Computed values

barium strontium hafnium oxide (BaSrHf₂O₆) (Pmm2, orthorhombic); DFT (PBEsol); calculated band gap: 3.5 eV
Sn₂GeSiO₈ (C2/m, monoclinic); DFT (PBEsol); energy of formation: -2.0 eV per atom
Sn4SSe5Te2 (P3m1), +2% biaxial strain in the (0001) plane; PBE+D3(BJ); density of states within about 0.4 eV of the Fermi level: 0.285 states/eV per atom; mean in-plane stress, positive in tension: 1.500 GPa
bismuth tantalum selenide (BiTaSe₄) (Cmmm, orthorhombic); DFT (PBE); lattice constant a: 9.359 Å; lattice constant b: 9.531 Å; lattice constant c: 3.877 Å; density: 6.777 g/cm³; mean distance to the nearest neighbour: 2.629 Å; shortest distance from Bi to another atom: 2.865 Å